Task: estimate the r2SCAN result for a neutral V_O center in tetragonal Bi2 I1 O4 Yb1 (space group P4/mmm) (cell size N_atoms = 32).
Answer: mean outward NN displacement Δr around the defect 0.171 Å and largest displacement magnitude among host-lattice atoms 0.203 Å